Relaxed structures from a DFT study of interstitial O near the interface of amorphous Al2O3 on monolayer MoS2

They can include metastable forms and reference structures, such as a clean host or a free molecule. Learned potentials proposed many of the starting structures, and made any amorphous part.

A periodic cell (Al60H8Mo16O95S32, charge -1, net moment 1 μB), relaxed in r2SCAN+rVV10:
211
Lattice="12.6898 0 0 0 10.9897 0 0 0 19.6064" pbc="T T T"
S 0.155 1.933 1.524
S 3.399 1.937 1.485
S 6.57 1.92 1.462
S 9.717 1.922 1.489
S 1.774 4.666 1.524
S 4.963 4.678 1.503
S 8.135 4.699 1.486
S 11.302 4.699 1.488
S 0.232 7.423 1.535
S 9.711 7.43 1.521
S 8.113 10.139 1.523
S 11.301 10.141 1.531
S 6.521 7.424 1.559
S 1.89 10.128 1.618
S 4.915 10.129 1.584
S 3.386 7.403 1.653
Mo 8.135 1.005 3.045
Mo 1.78 1.08 3.042
Mo 4.991 1.059 3.044
Mo 6.57 3.738 3.035
Mo 9.719 3.772 3.041
Mo 11.29 0.997 3.063
Mo 3.381 3.745 3.059
Mo 0.167 3.752 3.065
Mo 1.778 6.441 3.134
Mo 4.975 6.435 3.145
Mo 8.129 6.506 3.078
Mo 11.312 6.512 3.066
Mo 0.199 9.248 3.1
Mo 6.548 9.256 3.121
Mo 9.715 9.254 3.086
Mo 3.41 9.193 3.231
S 0.175 1.931 4.623
S 3.394 1.928 4.59
S 6.579 1.933 4.611
S 9.71 1.939 4.594
S 1.747 4.58 4.642
S 5.009 4.568 4.639
S 8.14 4.661 4.611
S 11.284 4.691 4.606
S 9.725 7.418 4.629
S 8.147 10.188 4.647
S 11.296 10.175 4.643
S 1.736 10.274 4.599
S 0.202 7.419 4.656
S 6.551 7.414 4.678
S 5.027 10.289 4.667
S 3.369 6.846 4.961
O 3.375 8.372 5.282
H 2.1 10.606 6.572
H 8.42 6.916 6.766
H 9.125 1.792 7.004
H 3.263 2.264 7.302
O 11.461 3.447 7.316
O 2.297 2.571 7.371
O 2.373 10.841 7.48
O 11.718 6.52 7.699
O 8.588 6.826 7.717
O 10.622 9.088 7.666
O 12.425 0.577 7.83
O 9.527 1.548 7.845
O 4.782 1.966 7.785
O 0.83 8.828 7.864
O 6.713 4.483 8.021
Al 11.311 1.959 8.144
O 3.924 4.713 8.118
Al 12.07 4.829 8.108
O 1.139 5.277 8.069
Al 1.413 1.237 8.235
Al 10.299 7.492 8.188
Al 12.078 9.808 8.213
Al 0.846 7.078 8.301
O 2.797 7.493 8.34
Al 5.317 3.531 8.403
Al 2.605 9.299 8.448
O 4.633 9.812 8.44
Al 2.266 3.993 8.478
Al 7.198 6.003 8.605
O 5.691 7.061 8.592
Al 5.234 0.533 8.682
Al 4.034 6.341 8.768
O 6.905 0.997 9.119
O 0.562 2.698 9.228
Al 8.625 1.331 9.386
Al 5.611 8.654 9.377
O 2.426 1.043 9.68
O 11.638 4.766 9.848
O 10.924 1.866 9.91
O 10.175 7.166 9.899
O 0.312 7.247 10.009
O 12.097 9.841 10.004
O 5.329 3.32 10.203
O 2.698 3.701 10.166
O 2.246 9.581 10.231
O 9.436 10.958 10.167
O 7.675 6.123 10.312
O 6.977 9.269 10.254
O 4.937 0.474 10.502
O 3.787 6.093 10.533
O 8.095 2.5 10.63
Al 1.69 2.325 10.659
Al 11.862 3.201 10.656
Al 11.601 6.338 10.746
Al 11.28 0.223 10.804
Al 3.205 0.073 10.948
Al 6.277 1.852 10.86
O 4.738 8.497 10.902
Al 0.657 8.788 10.901
Al 4.07 4.382 11.116
Al 8.315 10.033 11.1
Al 9.01 7.086 11.319
O 0.204 0.874 11.389
Al 3.501 7.491 11.639
O 0.567 3.189 11.843
Al 6.911 5.542 11.784
Al 5.71 9.879 11.757
O 9.253 8.77 11.862
O 7.135 0.108 12.004
O 10.636 3.462 12.021
Al 8.917 3.058 12.055
O 10.311 6.159 12.098
O 1.842 7.87 12.14
O 2.683 1.608 12.15
O 5.392 4.899 12.301
O 12.643 5.645 12.253
O 12.135 8.369 12.325
O 3.986 10.283 12.427
O 10.706 10.779 12.501
O 5.945 2.214 12.63
O 2.949 4.321 12.647
O 7.785 4.249 12.678
O 7.813 6.732 12.739
Al 0.817 1.487 12.913
Al 10.64 9.066 13.049
Al 1.078 4.376 13.099
Al 11.021 4.87 13.088
Al 0.538 7.113 13.136
O 8.893 1.747 13.203
O 6.287 8.957 13.2
O 4.09 7.071 13.322
Al 7.158 1.184 13.627
Al 3.278 2.646 13.629
Al 10.391 0.998 13.714
Al 6.157 3.753 13.7
O 1.482 10.964 13.779
Al 3.22 10.761 13.877
Al 3.468 5.535 14.02
O 12.07 1.498 14.085
O 1.549 2.798 14.145
Al 8.189 5.666 14.102
O 1.634 5.822 14.148
Al 4.989 8.332 14.182
O 12.256 4.289 14.311
O 9.715 4.733 14.31
O 4.407 3.823 14.503
O 9.534 8.589 14.478
O 3.813 1.23 14.666
O 12.17 7.092 14.671
O 6.953 2.554 14.829
O 6.637 5.191 14.803
Al 7.567 9.081 14.769
O 7.023 10.844 14.814
O 3.743 9.44 14.942
O 11.771 9.694 14.901
Al 0.338 10.875 15.098
O 9.843 0.378 15.22
Al 12.666 2.768 15.391
O 6.105 8.187 15.518
Al 0.131 5.582 15.67
O 8.542 6.507 15.717
O 3.731 5.828 15.806
Al 10.203 7.072 15.765
Al 9.985 4.286 16.039
Al 12.617 8.312 16.003
Al 10.107 9.744 16.034
O 1.234 9.547 16.147
O 10.878 2.758 16.236
O 0.577 1.222 16.256
Al 4.473 4.282 16.284
Al 4.156 1.369 16.419
O 11.083 5.613 16.401
O 8.323 9.562 16.441
O 0.749 4.055 16.485
Al 2.955 9.469 16.52
Al 7.095 2.691 16.596
Al 7.169 5.447 16.592
O 1.042 6.932 16.633
Al 9.927 1.335 16.694
Al 7.142 10.947 16.663
O 3.42 2.937 16.823
O 8.412 4.07 16.782
O 10.973 8.291 16.773
O 5.811 1.254 16.889
O 5.979 4.027 17.049
Al 2.724 6.563 17.112
O 3.073 0.141 17.212
O 8.236 1.379 17.153
Al 5.652 8.018 17.212
O 3.719 8.085 17.328
O 10.65 10.922 17.478
Al 2.042 3.755 17.627
Al 1.425 0.735 17.697
O 6.403 6.584 17.677
O 6.026 9.726 17.717
H 11.418 10.765 18.065
O 2.76 5.208 18.17
H 5.556 10.142 18.451
O 1.571 2.309 18.567
O 0.385 10.702 18.599
H 0.986 2.338 19.355
H 0.654 10.191 19.367

A periodic cell (Al60H8Mo16O95S32, charge +2), relaxed in r2SCAN+rVV10:
211
Lattice="12.6898 0 0 0 10.9897 0 0 0 19.6064" pbc="T T T"
S 3.362 1.719 1.501
S 6.525 1.734 1.451
S 9.705 1.761 1.471
S 4.933 4.477 1.473
S 8.123 4.487 1.452
S 11.325 4.508 1.521
S 6.516 7.238 1.455
S 9.705 7.255 1.482
S 4.92 9.954 1.498
S 8.109 9.986 1.464
S 11.269 10.002 1.506
S 0.188 1.775 1.582
S 1.774 4.53 1.615
S 3.316 7.195 1.58
S 1.785 9.953 1.559
S 0.223 7.221 1.692
Mo 4.959 0.812 3.034
Mo 8.107 0.835 3.012
Mo 6.536 3.566 3.012
Mo 9.703 3.594 3.035
Mo 4.981 6.302 3.045
Mo 8.094 6.323 3.001
Mo 6.532 9.064 3.028
Mo 9.676 9.093 3.044
Mo 1.787 0.816 3.079
Mo 11.261 0.847 3.056
Mo 3.39 3.534 3.071
Mo 0.199 3.593 3.143
Mo 11.219 6.317 3.103
Mo 3.379 9.033 3.106
Mo 0.137 9.134 3.111
Mo 1.818 6.297 3.252
S 0.18 1.728 4.64
S 3.407 1.7 4.607
S 6.542 1.746 4.58
S 9.666 1.77 4.581
S 4.992 4.463 4.605
S 8.101 4.497 4.574
S 11.254 4.5 4.629
S 6.553 7.237 4.589
S 9.591 7.26 4.594
S 1.771 9.963 4.61
S 4.983 9.988 4.614
S 8.093 10.009 4.587
S 11.205 10.07 4.63
S 1.86 4.375 4.679
S 3.519 7.218 4.66
S 12.405 7.503 4.851
O 1.037 6.774 5.221
H 2.001 10.557 6.604
H 8.44 6.923 6.78
H 9.231 2.132 7.137
H 3.344 2.302 7.305
O 2.363 2.607 7.322
O 11.505 3.508 7.283
O 2.409 10.864 7.428
O 10.668 9.124 7.636
O 11.736 6.564 7.652
O 8.614 6.863 7.729
O 12.47 0.615 7.798
O 4.812 2.005 7.757
O 0.866 8.876 7.825
O 9.608 1.678 7.896
O 6.738 4.529 8.006
O 3.946 4.755 8.101
Al 12.106 4.886 8.108
O 1.171 5.323 8.065
Al 1.468 1.277 8.19
Al 11.441 2.05 8.217
Al 10.325 7.526 8.194
Al 12.124 9.861 8.206
Al 0.91 7.127 8.291
O 2.836 7.548 8.316
Al 5.343 3.573 8.401
O 4.645 9.854 8.443
Al 2.289 4.023 8.457
Al 2.659 9.354 8.473
Al 7.217 6.041 8.629
O 5.713 7.103 8.595
Al 5.26 0.581 8.692
Al 4.056 6.379 8.774
O 6.927 1.051 9.109
O 0.575 2.719 9.133
Al 8.64 1.399 9.39
Al 5.63 8.693 9.393
O 2.45 1.077 9.651
O 11.644 4.836 9.837
O 10.195 7.237 9.9
O 10.994 1.928 9.973
O 0.329 7.307 9.98
O 12.123 9.9 9.994
O 9.46 0.031 10.158
O 5.327 3.353 10.192
O 2.688 3.719 10.151
O 2.26 9.636 10.232
O 7.695 6.169 10.329
O 6.991 9.321 10.263
O 4.951 0.526 10.499
O 3.784 6.124 10.525
Al 1.657 2.341 10.628
O 8.101 2.554 10.645
Al 11.798 3.322 10.726
Al 11.291 0.271 10.814
Al 11.619 6.417 10.758
Al 6.288 1.895 10.873
O 4.748 8.532 10.912
Al 0.686 8.827 10.909
Al 3.225 0.135 10.962
Al 4.063 4.413 11.114
Al 8.332 10.096 11.101
Al 9.015 7.152 11.331
O 0.269 0.881 11.375
Al 3.522 7.511 11.653
O 0.545 3.211 11.816
Al 6.913 5.602 11.799
Al 5.723 9.92 11.771
O 9.265 8.834 11.87
O 7.142 0.159 12.009
O 2.682 1.644 12.137
Al 8.896 3.117 12.084
O 10.603 3.559 12.055
O 10.326 6.244 12.105
O 1.86 7.906 12.131
O 12.653 5.684 12.238
O 5.394 4.939 12.287
O 12.149 8.405 12.303
O 4.006 10.337 12.435
O 10.733 10.828 12.501
O 5.95 2.263 12.637
O 2.945 4.356 12.639
O 7.777 4.312 12.71
O 7.812 6.796 12.755
Al 0.851 1.505 12.922
Al 1.075 4.408 13.088
Al 11.011 4.964 13.117
Al 0.556 7.151 13.131
Al 10.66 9.108 13.058
O 8.896 1.795 13.22
O 6.288 9 13.221
O 4.096 7.096 13.341
Al 7.16 1.23 13.637
Al 3.285 2.685 13.617
Al 10.396 1.04 13.716
Al 6.159 3.805 13.701
O 1.496 0.002 13.805
Al 3.235 10.796 13.89
Al 3.455 5.568 14.038
O 12.084 1.531 14.078
O 1.549 2.837 14.127
Al 8.168 5.738 14.133
O 1.633 5.857 14.145
Al 4.987 8.363 14.2
O 12.253 4.338 14.304
O 9.71 4.837 14.336
O 4.407 3.868 14.494
O 9.542 8.634 14.494
O 3.814 1.276 14.674
O 12.179 7.137 14.657
O 6.947 2.603 14.842
O 6.617 5.244 14.833
Al 7.573 9.113 14.782
O 7.034 10.88 14.822
O 11.792 9.729 14.884
O 3.722 9.462 14.956
Al 0.324 10.944 15.103
O 9.859 0.416 15.224
Al 12.665 2.825 15.382
O 6.104 8.22 15.534
Al 0.137 5.636 15.664
O 3.708 5.84 15.848
O 8.517 6.582 15.753
Al 10.189 7.124 15.785
Al 12.617 8.361 15.981
Al 10.112 9.79 16.039
Al 9.992 4.346 16.051
O 10.879 2.813 16.222
O 0.574 1.289 16.259
Al 4.512 4.311 16.259
O 1.195 9.641 16.266
Al 4.156 1.424 16.425
O 11.09 5.674 16.415
O 0.755 4.108 16.474
Al 2.943 9.509 16.535
O 8.328 9.615 16.459
Al 7.105 2.747 16.608
Al 7.172 5.507 16.623
O 1.05 7 16.619
Al 7.144 0.01 16.669
Al 9.925 1.395 16.683
O 3.436 3.002 16.846
O 8.42 4.129 16.801
O 10.985 8.348 16.781
O 5.811 1.302 16.904
O 5.991 4.08 17.084
Al 2.71 6.599 17.143
O 3.086 0.187 17.23
O 8.24 1.431 17.161
Al 5.645 8.071 17.224
O 3.712 8.13 17.36
O 10.652 0.003 17.494
Al 2.04 3.813 17.621
Al 1.425 0.768 17.682
O 6.407 6.647 17.726
O 6.032 9.782 17.73
H 11.424 10.902 18.08
O 2.659 5.281 18.259
H 5.436 10.262 18.316
O 1.569 2.354 18.572
H 0.472 9.891 18.775
O 0.424 10.849 18.771
H 0.936 2.394 19.309

A periodic cell (Al60H8Mo16O95S32, charge -1, net moment 1 μB), relaxed in r2SCAN+rVV10:
211
Lattice="12.6898 0 0 0 10.9897 0 0 0 19.6064" pbc="T T T"
S 3.609 2.04 1.611
S 6.758 2.045 1.614
S 9.921 2.044 1.601
S 1.994 4.772 1.615
S 5.17 4.797 1.607
S 8.338 4.803 1.599
S 11.519 4.785 1.588
S 0.415 7.523 1.563
S 3.6 7.528 1.597
S 9.907 7.547 1.596
S 6.746 7.562 1.645
S 2.034 10.272 1.597
S 5.205 10.292 1.644
S 8.323 10.283 1.629
S 11.468 10.284 1.603
S 0.386 2.05 1.656
Mo 2.006 1.13 3.149
Mo 1.997 6.615 3.143
Mo 11.513 6.623 3.129
Mo 0.389 9.355 3.115
Mo 3.616 9.352 3.142
Mo 5.194 1.125 3.199
Mo 8.346 1.134 3.167
Mo 11.502 1.116 3.167
Mo 0.406 3.886 3.181
Mo 3.588 3.872 3.167
Mo 6.761 3.887 3.163
Mo 9.932 3.886 3.153
Mo 5.165 6.616 3.182
Mo 8.343 6.625 3.167
Mo 6.76 9.4 3.234
Mo 9.926 9.37 3.173
S 1.983 10.258 4.63
S 0.41 2.035 4.72
S 3.575 2.036 4.707
S 6.777 2.079 4.73
S 9.931 2.059 4.707
S 2.002 4.8 4.726
S 5.17 4.781 4.732
S 8.351 4.792 4.721
S 11.508 4.819 4.703
S 0.406 7.535 4.684
S 3.576 7.532 4.728
S 9.943 7.531 4.711
S 11.527 10.271 4.715
S 6.754 7.526 4.75
S 8.382 10.3 4.75
S 5.291 10.383 4.903
O 5.911 10.75 6.322
H 1.968 10.55 6.613
H 8.265 7.017 6.784
H 9.084 1.821 7.02
H 3.219 2.239 7.318
O 11.388 3.396 7.31
O 2.232 2.529 7.378
O 2.315 10.802 7.486
O 10.564 9.053 7.633
O 4.697 1.968 7.661
O 11.64 6.484 7.666
O 8.498 6.821 7.703
O 12.376 0.534 7.818
O 9.474 1.493 7.837
O 0.773 8.792 7.838
Al 5.349 0.372 8.007
O 6.619 4.45 8.002
O 1.055 5.233 8.048
O 3.831 4.676 8.115
Al 11.988 4.795 8.089
Al 11.26 1.91 8.16
Al 10.226 7.461 8.167
Al 12.02 9.767 8.2
Al 1.364 1.196 8.255
Al 0.785 7.04 8.284
O 2.721 7.444 8.305
Al 5.223 3.487 8.379
O 4.514 9.745 8.429
Al 2.171 3.947 8.488
Al 2.567 9.258 8.465
Al 7.111 5.971 8.587
O 5.612 7.028 8.575
Al 3.96 6.304 8.769
O 6.796 0.86 8.927
O 0.497 2.642 9.223
Al 8.481 1.193 9.308
Al 5.547 8.633 9.372
O 2.379 0.989 9.696
O 11.568 4.721 9.827
O 10.888 1.801 9.917
O 10.104 7.112 9.87
O 0.238 7.202 9.986
O 12.03 9.787 9.986
O 9.365 10.888 10.126
O 5.202 3.233 10.163
O 2.592 3.658 10.176
O 6.954 9.183 10.21
O 2.183 9.511 10.226
O 7.608 6.054 10.285
O 3.698 6.053 10.525
O 4.941 0.317 10.638
O 7.95 2.359 10.558
Al 11.786 3.161 10.646
Al 1.619 2.25 10.674
Al 11.528 6.293 10.729
Al 11.218 0.168 10.792
Al 6.1 1.739 10.788
O 4.689 8.438 10.891
Al 0.59 8.738 10.893
Al 3.197 10.981 10.923
Al 3.974 4.335 11.101
Al 8.261 9.955 11.083
Al 8.93 7.024 11.289
O 0.156 0.786 11.394
Al 3.427 7.467 11.63
Al 5.629 9.87 11.74
O 0.474 3.116 11.843
Al 6.83 5.484 11.752
O 9.198 8.695 11.842
O 7.131 0.002 12.029
Al 8.803 2.964 11.963
O 10.524 3.412 11.972
O 10.232 6.105 12.072
O 1.756 7.807 12.129
O 2.615 1.549 12.169
O 12.562 5.585 12.231
O 5.313 4.832 12.261
O 12.056 8.312 12.304
O 3.838 10.126 12.451
O 10.629 10.72 12.482
O 5.885 2.139 12.589
O 7.709 4.18 12.619
O 2.855 4.278 12.641
O 7.728 6.673 12.709
Al 0.739 1.417 12.918
Al 10.561 9.004 13.025
Al 0.988 4.319 13.086
Al 10.92 4.802 13.056
Al 0.451 7.056 13.118
O 8.822 1.703 13.168
O 6.197 8.912 13.188
O 4 7.019 13.317
Al 7.095 1.116 13.585
Al 3.192 2.588 13.621
Al 6.089 3.677 13.648
Al 10.307 0.945 13.687
O 1.384 10.913 13.812
Al 3.116 10.706 13.877
Al 3.368 5.488 14.005
O 11.983 1.442 14.085
O 1.462 2.748 14.144
Al 8.104 5.611 14.072
O 1.535 5.768 14.145
Al 4.88 8.31 14.155
O 12.16 4.233 14.288
O 9.626 4.685 14.287
O 4.339 3.762 14.463
O 9.461 8.531 14.459
O 3.727 1.173 14.663
O 12.08 7.048 14.653
Al 7.456 9.032 14.733
O 6.88 2.492 14.798
O 6.557 5.12 14.771
O 6.929 10.796 14.8
O 11.693 9.644 14.903
O 3.637 9.391 14.96
Al 0.237 10.842 15.121
O 9.754 0.323 15.193
Al 12.579 2.725 15.377
O 5.999 8.134 15.492
Al 0.047 5.537 15.643
O 8.453 6.456 15.69
Al 10.117 7.023 15.729
O 3.631 5.748 15.804
Al 9.903 4.238 16.012
Al 12.524 8.266 15.991
Al 10.015 9.685 16.006
O 10.793 2.709 16.218
Al 4.425 4.215 16.222
O 1.125 9.521 16.212
O 0.487 1.193 16.271
Al 4.074 1.319 16.409
O 10.998 5.565 16.377
O 8.231 9.505 16.413
O 0.665 4.012 16.468
Al 2.858 9.419 16.531
Al 7.022 2.638 16.563
Al 7.093 5.398 16.563
O 0.956 6.892 16.61
Al 7.058 10.895 16.636
Al 9.842 1.285 16.663
O 3.352 2.903 16.799
O 8.335 4.019 16.762
O 10.879 8.235 16.76
O 5.73 1.205 16.88
O 5.909 3.975 17.027
O 8.155 1.326 17.133
Al 2.63 6.505 17.104
O 2.996 0.095 17.222
Al 5.562 7.964 17.184
O 3.626 8.027 17.33
O 10.566 10.874 17.455
Al 1.97 3.717 17.597
Al 1.351 0.696 17.699
O 6.322 6.533 17.655
O 5.942 9.672 17.697
H 11.331 10.735 18.046
O 2.615 5.181 18.199
H 5.452 10.11 18.402
O 1.543 2.27 18.563
O 0.301 10.739 18.675
H 0.562 10.016 19.246
H 1.027 2.304 19.396

A periodic cell (Al60H8Mo16O95S32), relaxed in r2SCAN+rVV10:
211
Lattice="12.6898 0 0 0 10.9897 0 0 0 19.6064" pbc="T T T"
S 6.566 1.826 1.444
S 8.171 4.581 1.437
S 6.559 7.34 1.44
S 3.407 1.812 1.488
S 9.747 1.86 1.46
S 4.981 4.569 1.455
S 11.37 4.611 1.51
S 3.371 7.295 1.546
S 9.744 7.359 1.454
S 4.958 10.048 1.488
S 8.149 10.084 1.456
S 11.299 10.104 1.49
S 0.227 1.883 1.579
S 1.819 4.61 1.583
S 1.827 10.049 1.553
S 0.28 7.314 1.691
Mo 5 0.905 3.027
Mo 8.15 0.93 3.006
Mo 11.3 0.947 3.048
Mo 6.583 3.66 3.001
Mo 9.751 3.691 3.024
Mo 5.025 6.396 3.029
Mo 8.141 6.421 2.985
Mo 6.574 9.161 3.021
Mo 9.72 9.186 3.034
Mo 1.832 0.917 3.07
Mo 3.434 3.628 3.057
Mo 0.236 3.701 3.135
Mo 11.249 6.435 3.078
Mo 3.417 9.129 3.098
Mo 0.157 9.236 3.093
Mo 1.908 6.365 3.224
S 0.222 1.83 4.636
S 3.445 1.797 4.602
S 6.583 1.841 4.573
S 9.71 1.871 4.577
S 5.035 4.557 4.59
S 8.15 4.593 4.559
S 11.297 4.624 4.627
S 6.598 7.328 4.573
S 9.635 7.348 4.588
S 1.799 10.057 4.603
S 5.019 10.081 4.61
S 8.139 10.101 4.582
S 11.25 10.17 4.627
S 1.909 4.473 4.672
S 3.562 7.307 4.652
S 12.392 7.634 4.874
O 1.05 6.881 5.123
H 2.033 10.582 6.594
H 8.431 6.902 6.773
H 9.154 1.932 7.061
H 3.285 2.274 7.317
O 11.469 3.464 7.314
O 2.312 2.58 7.361
O 2.372 10.848 7.465
O 11.719 6.532 7.689
O 8.592 6.833 7.725
O 10.623 9.098 7.655
O 12.431 0.587 7.828
O 4.784 1.981 7.779
O 9.548 1.596 7.872
O 0.83 8.846 7.854
O 6.711 4.501 8.013
O 3.922 4.73 8.115
Al 12.076 4.845 8.116
O 1.143 5.289 8.078
Al 1.421 1.251 8.231
Al 11.35 1.99 8.183
Al 10.303 7.506 8.197
Al 12.073 9.822 8.221
Al 0.859 7.092 8.294
O 2.806 7.519 8.325
Al 5.318 3.547 8.408
O 4.627 9.831 8.443
Al 2.265 4 8.482
Al 2.604 9.321 8.475
Al 7.196 6.016 8.617
O 5.69 7.077 8.595
Al 5.232 0.553 8.696
Al 4.031 6.357 8.775
O 6.903 1.02 9.123
O 0.558 2.704 9.206
Al 8.621 1.354 9.395
Al 5.607 8.669 9.387
O 2.434 1.054 9.674
O 10.947 1.885 9.944
O 11.634 4.791 9.851
O 10.175 7.188 9.904
O 0.314 7.268 10.001
O 12.093 9.855 10.006
O 5.323 3.335 10.204
O 2.688 3.704 10.17
O 2.242 9.599 10.242
O 9.438 10.982 10.169
O 7.674 6.139 10.32
O 6.972 9.29 10.258
O 4.934 0.49 10.511
O 3.774 6.107 10.534
O 8.091 2.522 10.639
Al 1.671 2.325 10.659
Al 11.839 3.244 10.686
Al 11.292 0.239 10.817
Al 11.603 6.367 10.754
Al 6.274 1.87 10.87
O 4.732 8.512 10.909
Al 0.654 8.804 10.908
Al 3.202 0.094 10.962
Al 4.059 4.395 11.12
Al 8.312 10.057 11.1
Al 9.004 7.107 11.325
O 0.237 0.865 11.395
Al 3.498 7.502 11.648
O 0.554 3.197 11.843
Al 6.904 5.564 11.792
Al 5.707 9.897 11.765
O 9.244 8.792 11.864
O 7.131 0.13 12.008
O 10.62 3.497 12.037
Al 8.905 3.081 12.068
O 10.31 6.191 12.106
O 1.837 7.886 12.144
O 2.681 1.621 12.156
O 5.385 4.917 12.3
O 12.641 5.662 12.253
O 12.129 8.382 12.321
O 3.984 10.3 12.439
O 10.712 10.795 12.507
O 5.94 2.234 12.637
O 2.94 4.339 12.651
O 7.775 4.272 12.692
O 7.806 6.755 12.746
Al 0.821 1.494 12.923
Al 10.631 9.078 13.044
Al 1.07 4.391 13.098
Al 11.011 4.905 13.101
Al 0.535 7.13 13.139
O 8.889 1.766 13.212
O 6.28 8.977 13.209
O 4.082 7.084 13.334
Al 7.153 1.204 13.634
Al 3.274 2.663 13.63
Al 10.387 1.014 13.717
Al 6.153 3.774 13.702
O 1.482 10.978 13.807
Al 3.22 10.78 13.889
Al 3.454 5.551 14.032
O 12.069 1.512 14.092
O 1.543 2.816 14.146
Al 8.175 5.694 14.116
O 1.625 5.838 14.155
Al 4.981 8.35 14.188
O 12.248 4.311 14.313
O 9.706 4.77 14.322
O 4.403 3.842 14.501
O 9.538 8.608 14.485
O 3.808 1.251 14.679
O 12.168 7.117 14.672
O 6.946 2.576 14.837
O 6.624 5.213 14.819
Al 7.559 9.099 14.774
O 7.017 10.863 14.82
O 11.78 9.715 14.918
O 3.726 9.451 14.955
Al 0.326 10.914 15.116
O 9.841 0.395 15.224
Al 12.661 2.798 15.391
O 6.097 8.2 15.523
Al 0.13 5.61 15.67
O 8.53 6.537 15.732
O 3.714 5.831 15.83
Al 10.194 7.098 15.772
Al 9.983 4.314 16.046
Al 12.61 8.34 16.002
Al 10.103 9.765 16.041
O 10.874 2.784 16.236
O 1.212 9.598 16.231
O 0.576 1.264 16.265
Al 4.492 4.294 16.269
Al 4.152 1.397 16.43
O 11.081 5.641 16.407
O 8.318 9.582 16.447
O 0.748 4.085 16.485
Al 2.949 9.49 16.534
Al 7.096 2.716 16.603
Al 7.168 5.474 16.607
O 1.041 6.969 16.631
Al 9.92 1.363 16.69
Al 7.14 10.97 16.664
O 3.425 2.972 16.838
O 8.412 4.096 16.794
O 10.97 8.314 16.785
O 5.807 1.276 16.902
O 5.982 4.051 17.068
Al 2.712 6.581 17.131
O 3.077 0.164 17.233
O 8.232 1.402 17.159
Al 5.647 8.039 17.215
O 3.712 8.105 17.347
O 10.638 10.954 17.491
Al 2.037 3.788 17.628
Al 1.423 0.756 17.696
O 6.4 6.61 17.699
O 6.024 9.75 17.718
H 11.425 10.838 18.061
O 2.701 5.25 18.222
H 5.493 10.196 18.388
O 1.572 2.335 18.572
O 0.362 10.828 18.698
H 0.556 9.956 19.044
H 0.994 2.358 19.36
